orthorhombic Y3Rh2Ge7 in Cmmm by DFT-r2SCAN → volume 19.3 Å³ per atom
monoclinic Sr2CuGe2 in C2/m by DFT-r2SCAN → real relative permittivity (n² − k²) at 633 nm 7.0, imaginary part of the dielectric constant at a wavelength of 633 nm 12
BaLaMnTe4 in P21/m by r2SCAN+rVV10 → max. atomic-sphere spin moment ms 4.15 μ_B
cubic Bi2ZnS4 in Fd-3m by r2SCAN+rVV10 → energy separation ΔE to the next valence band 0.00 eV
orthorhombic Hf4GeN2 in Cmcm by DFT-r2SCAN → electronic density of states at the Fermi level N(EF) 0.37 per eV per atom
2H-CuAlO2 by DFT-r2SCAN → modulus of the aluminum nuclear quadrupole coupling e²Qq/h 3.42 MHz, highest Al NQR frequency 1.03 MHz, O-site Vzz 3.42 ×10²¹ V/m², oxygen electric field gradient (EFG) asymmetry parameter 0.00, modulus of the oxygen nuclear quadrupole coupling e²Qq/h 2.12 MHz, highest O NQR frequency 0.635 MHz
Mg2Ni2Al3 in C2/m by DFT-r2SCAN → mean Bader effective charge QB of Mg 1.57 e, mean Bader effective charge QB of Ni -3.14 e, mean Bader effective charge QB of Al 1.05 e
triclinic Mg2SnBi in P1 by DFT-HSE06 → computed Eg (with SOC) 0.00 eV